Computed values

According to r²SCAN, trigonal AsFeScTe in P3m1 has a bulk modulus of 65 GPa. According to r²SCAN, orthorhombic MgRu<sub>6</sub>Si<sub>5</sub> in Immm has a bulk modulus of 256 GPa. At the r²SCAN level, orthorhombic Co<sub>2</sub>FePd<sub>2</sub>Rh in Amm2 shows a bulk modulus of 188 GPa. At the r2SCAN+U level, In2Cr2O7 in C2/m shows a bulk modulus of 150 GPa. At the r2SCAN+U+rVV10 level, orthorhombic Cu<sub>3</sub>O<sub>4</sub>Pt in Pmna shows a bulk modulus of 177 GPa. At the r²SCAN level, monoclinic Br<sub>2</sub>Ca<sub>3</sub>O<sub>2</sub> in C2/m shows a bulk modulus of 44 GPa. According to r2SCAN+rVV10, rhombohedral Bi<sub>12</sub>Rh<sub>3</sub>Ti in R-3 has a bulk modulus of 74 GPa. According to r²SCAN, orthorhombic Fr<sub>2</sub>PtSb<sub>2</sub> in Cmcm has a bulk modulus of 16 GPa. At the r2SCAN+rVV10 level, triclinic Cd<sub>12</sub>Na<sub>2</sub>S<sub>15</sub> in P1 shows a bulk modulus of 52 GPa. At the r2SCAN+U level, monoclinic Fe<sub>3</sub>Mo<sub>2</sub>O<sub>9</sub> in P2<sub>1</sub> shows a bulk modulus of 158 GPa. According to r²SCAN, tetragonal MnPdPt in I4/mmm has a bulk modulus of 177 GPa. At the r²SCAN level, cubic GaMn<sub>3</sub>V<sub>4</sub> in Im-3m shows a bulk modulus of 101 GPa. At the r²SCAN level, tetragonal Al<sub>2</sub>FeNi in P4/mmm shows a bulk modulus of 141 GPa. According to r²SCAN, orthorhombic Fe<sub>10</sub>LuSi<sub>2</sub> in Immm has a bulk modulus of 143 GPa. According to r2SCAN+rVV10, K2BaSnTe4 in I-42m has a bulk modulus of 20 GPa. According to r²SCAN, rhombohedral NbS<sub>8</sub>Sc<sub>4</sub> in R-3m has a bulk modulus of 64 GPa. According to r²SCAN, cubic Ga<sub>2</sub>NV<sub>3</sub> in P4<sub>1</sub>32 has a bulk modulus of 215 GPa. At the r²SCAN level, triclinic As<sub>2</sub>Cu<sub>11</sub>O<sub>16</sub> in P-1 shows a bulk modulus of 128 GPa. According to r2SCAN+rVV10, monoclinic AsBi<sub>2</sub> in C2/m has a bulk modulus of 37 GPa. At the r²SCAN level, orthorhombic GaNOZn in Pmc2<sub>1</sub> shows a bulk modulus of 160 GPa. According to r²SCAN, B28C3 in P1 has a bulk modulus of 234 GPa. At the r²SCAN level, KSiB3 in R-3m shows a bulk modulus of 101 GPa. According to r2SCAN+U, CuMnInO4 in P2/m has a bulk modulus of 159 GPa. At the r2SCAN+rVV10 level, cubic AsOs<sub>2</sub>Sc in Fm-3m shows a bulk modulus of 227 GPa.